DFT results

Q: What does HSE06 give for Th2CN (space group R-3m)?
A: The volume per atom is 18.2 Å³ per atom.

Q: What does RPBE give for a (110)-oriented surface of half-Heusler RuTaSb?
A: The Ead of H using RPBE is -0.56 eV.